r²SCAN run on amorphous InGaZnO4, O atom (bonded to 1 In, 1 Ga and 1 Zn; to 1 In, 1 Ga and 2 Zn without the defect; 3.11 Å from the defect) at interstitial H (charge -1; as a hydroxyl; nearest metals Zn at 2.2 Å, Zn at 2.4 Å, In at 2.8 Å, Ga at 2.9 Å and Zn at 3.1 Å) (remark: such values missed their lab check; a learned potential made the glass; metals trap two of the electrons, and in HSE06 such forms are almost never as stable as charge +1; includes a lasting rearrangement of the glass) finished: quadrupole coupling C_Q of ¹⁷O = 4.93 MHz, field-gradient asymmetry η = 0.76
HSE06 (partly with r2SCAN force constants) + T-matrix run on α-aluminium oxide, As-on-O substitution (AsO), charge +5, As relaxed off the site, like an interstitial beside a vacancy (remark: not checked against measurements; the defect's scattering is probably a little low; a weak resonance can come from the cell's size; rough, as an atom is too loosely held to be harmonic) finished: resonant phonon-scattering frequency = 1.6 THz
PBEsol ΔSCF on r2SCAN+rVV10 geometries run on amorphous Si3N4 surface with 4.3 NH2 and 4.3 NH groups per nm², surface N atom (bonded to Si, and to Mo of the adsorbate; 0.6 Å below the adsorbate-free surface's top heavy atom) beside reacted MoF6 (split into F5Mo (on N) and F (on Si)), coverage 0.86 per nm² (remark: its lab check passed, but had no case like this; one small patch, and a learned potential made the glass; the surface is metastable, as it has a lower form; other products may be lower; less sure, as electrons probably drifted into a level that the hole pulls down) finished: core-level N 1s binding energy (from the vacuum level of the adsorbate-free surface, calibrated to one measured line) = 401.50 eV, core-level N 1s binding-energy shift (relative to the substrate's own line) = 0.34 eV
r2SCAN + transition-state theory with a kT/h prefactor run on V_O defect in the interface region of a-ZrO2 on a-SiO2, 2.7 Å into the amorphous ZrO2 from interface 1, total charge +1, reaction: H in the O vacancy → the vacancy + H on a nearby anion (remark: one path at one site in one model; not checked against measurements) finished: log10 of the zero-point-corrected forward rate per second (at 125 °C) = -23.4, log10 of the zero-point-corrected forward rate per second (at 400 °C) = -8.4
harmonic transition-state theory on rev-vdW-DF2 run on reaction Ru(dmbd)(CO)3* → Ru(dmbd)(CO)2* + CO* on Ru(0001) precovered with 3.8 NH per nm², 1.59 nm² cell, dmbd: 2,3-dimethylbutadiene (remark: this method missed its lab check on clean surfaces' barriers; may be too fast, as any rise to the separated fragments isn't counted) finished: log10 of the forward rate constant in s⁻¹ (200 °C) = 10.4, log10 of the forward rate constant in s⁻¹ (300 °C) = 10.9, log10 of the forward rate constant in s⁻¹ (400 °C) = 11.3, log10 of the reaction probability per collision from the gas (300 °C, if the layer doesn't block it) = 0.0
transition-state theory on rev-vdW-DF2//r2SCAN+rVV10 run on α-cristobalite SiO2(101) surface with a coverage of 4.9 F/nm², etch step (*O)2SiF2 + CHF3(g) → (*O)SiF3 + *OCHF2 (CHF3 breaking the Si-O back bond; once the site has reacted with 1 HF), 1.63 nm² cell (remark: r2SCAN+rVV10 missed its lab check on barriers) finished: log10 of the rate of crossing the barrier in s⁻¹ (from the gas at 1 Torr, per free site, 25 °C) = -38.9, log10 of the rate of crossing the barrier in s⁻¹ (from the gas at 1 Torr, per free site, 250 °C) = -21.6, log10 of the rate of crossing the barrier in s⁻¹ (from the gas at 1 Torr, per free site, 600 °C) = -12.2, log10 of the rate constant of crossing the barrier in s⁻¹ (from the adsorbed state, 25 °C) = -31.2, log10 of the rate constant of crossing the barrier in s⁻¹ (from the adsorbed state, 250 °C) = -12.8
r2SCAN+rVV10 run on HfO2(-111) (monoclinic, hydroxylated, terminal OH 2.3/nm², bridging OH 2.3/nm²), band of the bend of CH bonded to two C (mixed with the bend of OH bonded to two Hf; the 8th highest in wavenumber of 9 such; one mode per cell) at the reacting site after the step OH* + aniline → NHPh* + H2O, 1.3 nm² cell (remark: the product may have lower forms) finished: share of the named motion in the band = 72 %
PBEsol run on C at the Σ19 (116)[1-10] symmetric tilt grain boundary in bcc Mo, one solute atom per 0.61 nm² (remark: only its sign in r2SCAN was checked against measurements) finished: Rice-Wang change in the work of separation per solute atom (negative if embrittling) (solute left where the cleavage finds it) = 0.19 eV
a collision-limit estimate on PBE0-D3(BJ) run on the gas-phase reaction TiCp2H2 → TiCp2H + H (remark: not checked against measurements) finished: log10 of an upper bound on the high-pressure rate constant in s⁻¹ (200 °C) = -6.5, log10 of an upper bound on the high-pressure rate constant in s⁻¹ (300 °C) = -2.5, log10 of an upper bound on the high-pressure rate constant in s⁻¹ (400 °C) = 0.3
r2SCAN-D4//ωB97X-D3(BJ) run on gas-phase dissociative ionization e⁻ + SnMe(CF3) → Sn(CF3)⁺ + CH3 + 2 e⁻ (remark: not checked against measurements) finished: thermochemical threshold energy at 0 K = 10.03 eV
RPBE run on CaF2-type cobalt disilicide, S-on-Co substitution (SCo) (remark: not checked against measurements) finished: relaxation volume = 9.6 Å³, slope of the formation energy with tensile biaxial strain in the (001) plane = -77 meV/%, slope of the formation energy with tensile strain under uniaxial stress along [100] = -24 meV/%
PBEsol run on C solute occupying an interstice in the Σ3 (111)/[1-10] symmetric tilt GB of bcc W, one C atom per 0.17 nm² of boundary, pulled along its normal at 0 K with the lateral lattice held, 30-site bicrystal 4.5 Å across at its narrowest with boundaries 14 Å apart, strain counted from the clean bicrystal's length, tension positive finished: normal stress (at 0% strain) = -3.2 GPa, normal stress (at 3% strain) = 11.3 GPa, normal stress (at 6% strain) = 22.5 GPa, normal stress (at 9% strain) = 30.8 GPa, normal stress (at 12% strain) = 36.6 GPa, normal stress (at 15% strain) = 40.8 GPa
r2SCAN+rVV10//rev-vdW-DF2 run on reaction Cu(hfac)2(g) + 8/3 Al(CH3)3(g) → CuAl2(s) + 2/3 Al(hfac)(CH3)2(g) + 4/3 CF2CCHCCF(g) + 8/3 CO(g) + 4 CH4(g) + 4 HF(g), hfac: hexafluoroacetylacetonate (remark: this method missed its lab check, putting depositions too far uphill) finished: electronic reaction energy = 5.10 eV, reaction free energy with each gas at 1 bar (200 °C) = -1.33 eV, reaction free energy with each gas at 1 bar (300 °C) = -2.58 eV, reaction free energy with each gas at 1 bar (400 °C) = -3.82 eV
r2SCAN ΔSCF on r2SCAN+rVV10 geometries run on bare Si(100) in the p(2×2) buckled-dimer reconstruction, surface Si atom (bonded to 3 Si, and to Co of the adsorbate; 0.3 Å below the adsorbate-free surface's top heavy atom) beside intact adsorbed Co(CO)3(NO), coverage 0.85 per nm² (remark: its lab check passed, but had no case like this) finished: core-level Si 2p3/2 binding energy (from the vacuum level of the adsorbate-free surface, calibrated to one measured line) = 104.03 eV, core-level Si 2p3/2 binding-energy shift (relative to the substrate's own line) = -0.22 eV, initial-state part of the Si 2p3/2 shift (relative to the substrate's own line) = -0.11 eV, final-state (screening) part of the Si 2p3/2 shift (relative to the substrate's own line) = -0.11 eV
PBEsol run on TiO2 in the rutile structure, (100) film at 0% biaxial strain, space group I212121, the ideal rutile cell's axes (remark: the same calculation in PBEsol on the r2SCAN+rVV10 structure missed its lab check; its symmetry isn't settled) finished: optical permittivity along a = 7.29, optical permittivity along b = 7.29, optical permittivity along c = 8.80
HSE06 run on near-interfacial oxygen vacancy in the SiO2/GaN(1-100) system, 3.5 Å into the amorphous SiO2 from interface 2, at a site bonded to 2 Si (remark: one site in one model; a metastable level; this method missed its lab check) finished: transition level above valence band of GaN (+2/+1) = 2.63 eV, transition level below conduction band of GaN (+2/+1) = 0.58 eV, transition level above valence band of amorphous SiO2 (+2/+1) = 3.79 eV, transition level below conduction band of amorphous SiO2 (+2/+1) = 3.68 eV, transition level above valence band of GaN (+1/0) = 1.54 eV, transition level below conduction band of GaN (+1/0) = 1.67 eV